Calculated properties

Task: estimate the r2SCAN result for Y6TeS12 (#148).
Answer: reflectance dip wavelength 610 nm and reflectance R(λ_dip) 18 %